Calculated properties

transition state of the gas-phase reaction WCl5 + cyclo[NHSiH2NHSiH2] → W(cyclo[NSiH2NHSiH2])Cl4 + HCl, doublet path; second reactant: a molecular model of a silazane ring of two Si; surface modeled: silicon nitride / ωB97X-D3(BJ) / H-Cl distance (forming bond) 1.43 Å / H-Cl Mayer bond order (forming bond) 0.68
amorphous SiO2 with 4.1 OH/nm², reaction [C4H9O3P]H* + Mo(NtBu)2(NMe2)2 → [C4H9O3P]Mo(NtBu)2(NMe2)* + HNMe2 (Mo(NtBu)2(NMe2)2 = bis(tert-butylimido)bis(dimethylamido)molybdenum) at a full inhibitor layer of butylphosphonic acid (bound by BuPO3H2 + OH* → PC4H10O3* + H2O; 3.4 per nm²), less one molecule per cell,, 1.45 nm² of surface per supercell / ωB97M-V//r2SCAN+rVV10 (remark: not checked against measurements; a chelated product may be lower; one patch of a glass that a learned potential made; the slab has a lower form) / reaction energy (from the separated reactants to the adsorbed products) -2.08 eV / reaction energy (from the separated reactants to the separated products) -0.76 eV
clean molybdenum (110) surface, ordered monolayer of the carboxylic acid C13H10O2 (R-COOH → RCOO* + ½ H2, R = biphenyl-4-yl), Γ = 3.58 molecules nm⁻², 1/cell / rev-vdW-DF2 (remark: not checked against measurements; a carboxylate has bent over, and binds through its carbon too) / reaction energy per molecule (from the uncoated surface and the gas, negative if favourable) -2.90 eV / reaction energy per area (from the uncoated surface and the gas, negative if favourable) -10.4 eV/nm²
adsorbate-free Si(100) with buckled Si-Si dimers in a p(2×2) arrangement, surface Si atom (bonded to 3 Si, and to Cl of the adsorbate; 0.3 Å below the adsorbate-free surface's top heavy atom; one of 2 alike) beside intact adsorbed SOCl2, adsorbed at a surface density of 0.85 × 10¹⁴ per cm² / r2SCAN+rVV10 (remark: at best metastable, as a reacted form is lower; a bond of the surface opens) / shortest bond length Si-Si 2.36 Å / longest bond length Si-Si 2.39 Å / bond length Si-Cl (to the adsorbate) 2.18 Å
RhF6* + AlI2* → RhF5* + AlFI2* step on the (110) surface of RhAl with mixed Al/Rh termination / optB88-vdW//rev-vdW-DF2 (remark: this method puts whole depositions too far uphill; a pose with a barely broken bond is lower; a bond is so stretched that an adsorbate may be little more than its pieces) / reaction energy (each species adsorbed separately) -4.61 eV
unimolecular gas-phase decomposition of InCl3(AsH3) to InCl3 + AsH3 / PBE0-D3(BJ)//ωB97X-D3(BJ) (remark: not checked against measurements) / bond dissociation energy at 0 K 0.62 eV
In–As bond cleavage in InCl2(H2O)-AsH2 (a cluster model of InAs) by HBr in aqueous solution, reactants plus 3 explicit H2O, preformed etchant complex conc. 1 M, incoming group attaches to the metal first / ωB97M-V/C-PCM//B3LYP-D4 (remark: this method missed its lab check; the change with temperature is unreliable; the metal has fewer neighbors than in many solids, so may react far more easily than its film; the metal may hold too few waters; ωB97M-V's barriers on metals are below measured ones) / log10 of the Eyring rate per bond in s⁻¹ (80 °C, 1 mol/L of preassociated etchant) 4.5
amorphous In-Ga-Zn oxide (In:Ga:Zn = 5:1:6), Zn atom (bonded to 5 O; 3.77 Å from the defect) at an O vacancy holding one H (charge -1; as H on metal; the missing O was bonded to 1 In, 1 Ga and 2 Zn; nearest metals Zn at 2.0 Å, In at 2.1 Å, Zn at 2.3 Å, Ga at 2.4 Å and Zn at 2.9 Å) / r²SCAN (remark: not checked against measurements; a learned potential made the glass; it may ionize in a larger cell; metals trap two of the electrons, and in HSE06 such forms are almost never as stable as charge +1; without the cell's charged background, about 0.2 eV higher per unit of positive charge; with the core hole its sign may differ) / initial-state Zn 1s binding-energy shift (relative to its element's mean in the defect-free film) 0.25 eV / initial-state Zn 1s binding-energy shift (relative to the same atom without the defect) 0.14 eV
polar orthorhombic (Pca21) ZrO2 with Ba on 3.12% of the cation sites and compensating vacancies on 1.56% of the O sites, clamped to the polar phase's (001) plane at +2% biaxial strain, in its own lowest orientation, one quasi-random Zr31BaO63 cell / r2SCAN+rVV10 / mean Bader charge of Ba 1.54 e / mean Bader charge of Zr 2.68 e / mean Bader charge of O -1.34 e
ZrO2:Be (Pca2₁, 3.12% cation-site substitution, 1.56% of O sites vacant for charge balance), zero stress, one Zr31BeO63 special quasirandom structure (SQS) / r2SCAN+rVV10 (remark: not checked against measurements) / mean optical permittivity 4.97
bulk SnO2 (P42/mnm) in which W substitutes for 6.25 mol% of the Sn (dopant density 1.7×10²¹ cm⁻³), periodic neutral impurities, r2SCAN lattice of the undoped host, spin-orbit coupling neglected / r²SCAN (remark: not checked against measurements; dopant states pin the Fermi level, so the carrier count is an estimate) / mean energy of the third-lowest majority-spin W d level in the conduction band (above the valence band edge) 3.63 eV / bottom of the third-lowest majority-spin W d level in the conduction band (above the valence band edge) 3.59 eV / top of the third-lowest majority-spin W d level in the conduction band (above the valence band edge) 3.77 eV / filling of the third-lowest majority-spin W d level in the conduction band 0.0 % / share on W of the third-lowest majority-spin W d level in the conduction band 72 %
the aqueous cleavage of the Si-O bond of Si(OSiH3)2(OH)-OSiH3 (a cluster model of SiO2) by HO2⁻ (keeping its O-O bond), 3 further explicit waters, etchant at 1 mol/L, associative path / ωB97M-V/SMD//B3LYP-D4 (remark: this method missed its lab check; the change with temperature is unreliable) / Gibbs energy barrier at 80 °C (largest rise from the reactants or any minimum reached first) 67.7 kJ/mol / log10 of the Eyring rate per bond in s⁻¹ (80 °C, 1 mol/L of etchant) 2.9
zero-bias MIM junction of FE HfO2(001) (Pca2_1) with V(110) on both sides, ferroelectric thickness 8 cation layers, mismatch strain applied to the bcc V metal, abrupt junctions, one domain, P referred to centrosymmetric cubic fluorite / r2SCAN+rVV10 (remark: this method missed its lab check; includes any change in the interface's bonding) / change in the electron barrier on polarization switching (pointing away from the electrode minus toward it) 0.37 eV / change in the electron barrier on polarization switching (pointing away from the electrode minus toward it, scaled to a thick film) 0.40 eV / effective screening length 0.032 Å
the gas-phase dissociation Mg(iPr-amd)2 → Mg(iPr-amd) + iPr-amd, iPr-amd: N,N'-diisopropylacetamidinato / PBE0-D3(BJ)//ωB97X-D3(BJ) (remark: not checked against measurements) / bond dissociation energy at 0 K 4.42 eV
NO adlayer on Si-terminated C54-TiSi2(111), slab area 1.36 × 10⁻¹⁴ cm² per cell / rev-vdW-DF2 / work function (0.7 per nm²) 4.72 eV / mean Bader charge per adsorbate (0.7 per nm²) -2.07 e / work function (2.9 per nm²) 4.79 eV / mean Bader charge per adsorbate (2.9 per nm²) -2.09 e / work function (4.4 per nm²) 4.83 eV / mean Bader charge per adsorbate (4.4 per nm²) -2.08 e
free pair of neutral aluminum and strontium atoms, lowest-lying state found, measured from the free-atom dissociation limit / scalar-relativistic ωB97M-V (remark: not checked against measurements) / interaction energy (1.8 Å apart) 7.461 eV / interaction energy (2 Å apart) 4.247 eV / interaction energy (2.2 Å apart) 2.275 eV / interaction energy (2.4 Å apart) 1.128 eV / interaction energy (2.6 Å apart) 0.529 eV / interaction energy (2.8 Å apart) 0.118 eV
the gas-phase dissociation RuBr(CO)3⁺ → RuBr(CO)2 + CO⁺ / ωB97M-V//ωB97X-D3(BJ) (remark: not checked against measurements) / dissociation energy at 0 K 7.41 eV
gaseous TiCl3I, name: trichloroiodotitanium / ωB97X-D3(BJ) / Ti-Cl distance (center to ligand) 2.156 Å / Ti-I distance 2.497 Å / Cl-Ti-Cl angle 110 degrees / Cl-Ti-I angle 109 degrees
CH3C(CH)OH* dissociation to CH3C(CH)O* + H* at the (111) surface of copper / optB88-vdW//rev-vdW-DF2 (remark: the same calculation in rev-vdW-DF2 missed its lab check) / activation barrier from the adsorbed reactant 0.83 eV
slab model of the tetragonal HfO2 (112) surface (P42/nmc, free-standing, 16 cation layers), hkl relative to a 3.6 Å × 3.6 Å × 5.2 Å cell, unpassivated, symmetry enforced / r2SCAN+rVV10 (remark: not checked against measurements; keeps its phase only while its symmetry is held) / mean bond length in cation layer 1 (counted from the surface, mean of both faces) 2.077 Å / mean bond length in cation layer 2 (counted from the surface, mean of both faces) 2.125 Å / mean bond length in cation layer 3 (counted from the surface, mean of both faces) 2.119 Å / mean bond length in cation layer 4 (counted from the surface, mean of both faces) 2.150 Å / mean bond length in cation layer 5 (counted from the surface, mean of both faces) 2.147 Å / mean bond length in cation layer 6 (counted from the surface, mean of both faces) 2.135 Å
*RuCl2(CO)3 + *AlH2 → *RuCl(CO)3 + *AlH2Cl on Al-terminated RuAl(100) / optB88-vdW//rev-vdW-DF2 (remark: this method puts whole depositions too far uphill) / reaction energy (each species adsorbed separately) -0.84 eV
O-MoOCl3*-bearing amorphous Al2O3 surface with 7.2 OH per nm², made by O-H* + MoOCl4 → O-MoOCl3* + HCl, reaction MoOCl3* + H2 → MoHCl3(OH)*, A = 1.11 nm², P = 10 Pa / transition-state theory on ωB97M-V//r2SCAN+rVV10 (remark: not checked against measurements; one patch of a glass that a learned potential made; the slab has a lower form; with estimated vibrations) / log10 of the rate constant of the reaction from the adsorbed state in s⁻¹ (250 °C) -8.3
an O vacancy near the interface of SiO2 on the polar faces of 4H-SiC, 4.0 Å into the amorphous SiO2 from interface 1, the Si face, (0001), of 4H-SiC against SiO2, at a site bonded to 2 Si / HSE (remark: one site in one model; shallow levels aren't counted) / stable charge across the gap of 4H-SiC 0.00 e
the gas-phase dissociation WClBr4⁺ → WClBr3 + Br⁺ / ωB97M-V//ωB97X-D3(BJ) (remark: not checked against measurements; far from the other functionals) / dissociation energy at 0 K 4.97 eV